Simulation summary

When monoclinic Sc₃HfZr₂N₆ (#12) is calculated with DFT-r2SCAN, the quadrupole coupling size (Zr) is 0.610 MHz and the highest NQR line (Zr) is 0.182 MHz.
When trigonal KInSnCl₆ (#149) is calculated with r2SCAN+rVV10, the quadrupole coupling size (Cl) is 19.3 MHz and the highest NQR line (Cl) is 10.7 MHz.